DFT results

Compound, Space group, Case, Theory, Average volume per atom [Å3/atom]
trigonal Cu2BiYO4, P-3m1, periodic 1/1 multilayer, r2SCAN, 16.2